First-principles data

| crystal | symmetry | theory | volume [Å³/atom] |
|---|---|---|---|
| monoclinic V4W5Mo2 | C2/m | DFT-r2SCAN | 15 |